r²SCAN+rVV10 run on a shorted capacitor of polar (Pca21) Hf0.5Zr0.5O2 (001) between Mo(110) electrodes, 8 cation planes thick, ordered alloy, bcc Mo strained to fit the film, abrupt single-domain model, polarization counted from cubic fluorite, with 1 O added for each outermost cation at its top interface, polarized toward the top interface, planes counted from the interface that the polarization points away from (remark: not checked against measurements) finished: mean Bader charge per cation in cation plane 7 = 2.66 e, mean Bader charge per cation in cation plane 8 = 2.59 e
r²SCAN+rVV10 run on wurtzite-type AlN(0001) layer contacted on both sides by grounded MoSi2(110) electrodes, 8 cation planes thick, tetragonal MoSi2 strained to fit the film, abrupt single-domain model, polarized from bottom to top, with one N moved from the film's outermost layer into the electrode at the bottom interface, one per 75 Å², neutral cell, planes counted from the interface that the polarization points away from (remark: not checked against measurements; an electrode reconstructed) finished: mean Bader charge per cation in cation plane 7 = 2.40 e, mean Bader charge per cation in cation plane 8 = 2.25 e
r²SCAN+rVV10 run on metal-ferroelectric-metal stack of (001)-oriented P4mm PbTiO3 and Pt(001) electrodes at zero bias, 13 cation planes thick, ending in PbO, fcc Pt strained to fit the film, abrupt single-domain model, planes counted from the interface that the polarization points away from (remark: not checked against measurements) finished: mean Bader charge per cation in cation plane 7 = 1.43 e, mean Bader charge per cation in cation plane 8 = 2.29 e, mean Bader charge per cation in cation plane 9 = 1.43 e, mean Bader charge per cation in cation plane 10 = 2.29 e, mean Bader charge per cation in cation plane 11 = 1.43 e, mean Bader charge per cation in cation plane 12 = 2.29 e
r²SCAN+rVV10 run on short-circuited metal-insulator-metal stack (metal: W(110), insulator: wurtzite AlN(0001)), 8 cation planes thick, bcc W strained to fit the film, abrupt single-domain model, polarized from bottom to top, with one N moved from the film's outermost layer into the electrode at the top interface, one per 42 Å², neutral cell, planes counted from the interface that the polarization points away from (remark: not checked against measurements) finished: mean Bader charge per cation in cation plane 7 = 2.37 e, mean Bader charge per cation in cation plane 8 = 1.98 e
r²SCAN+rVV10 run on a shorted capacitor of wurtzite Al0.67Sc0.33N (0001) between Ti-ended TiN(111) electrodes, 8 cation planes thick, ordered alloy with zigzag chains of the rarer cation, rock-salt TiN strained to fit the film, abrupt single-domain model, with 2/3 N added for each outermost cation at its top interface, polarized toward the top interface, planes counted from the interface that the polarization points away from (remark: not checked against measurements; the electrode is strained by up to 5.6%) finished: mean Bader charge per cation in cation plane 7 = 2.23 e, mean Bader charge per cation in cation plane 8 = 2.20 e
r²SCAN+rVV10 run on shorted AlN thin-film capacitor (wurtzite structure, (0001) orientation) with WN(0001) electrodes terminated by nitrogen, 8 cation layers thick, NiAs-type WN strained to match the film, single domain with abrupt interfaces, layers numbered along the polarization direction (remark: not checked against measurements; an electrode reconstructed) finished: mean Bader charge per cation in cation plane 7 = 2.40 e, mean Bader charge per cation in cation plane 8 = 2.41 e
r²SCAN+rVV10 run on orthorhombic (Pca2_1) Hf0.5Zr0.5O2(001) ferroelectric capacitor with W(110) electrodes at zero bias, 8 cation planes thick, ordered alloy, at -2% biaxial strain, bcc W strained to fit the film, abrupt single-domain model, polarization counted from cubic fluorite, planes counted from the interface that the polarization points away from (remark: not checked against measurements) finished: mean Bader charge per cation in cation plane 7 = 2.66 e, mean Bader charge per cation in cation plane 8 = 2.27 e
r²SCAN+rVV10 run on short-circuited metal-insulator-metal stack (metal: Pt(111), insulator: wurtzite Al0.67Sc0.33N(0001)), 8 cation planes thick, ordered alloy with zigzag chains of the rarer cation, fcc Pt strained to fit the film, abrupt single-domain model, with 1/3 N added for each outermost cation at its top interface, polarized away from the top interface, planes counted from the interface that the polarization points away from (remark: not checked against measurements) finished: mean Bader charge per cation in cation plane 7 = 2.23 e, mean Bader charge per cation in cation plane 8 = 2.19 e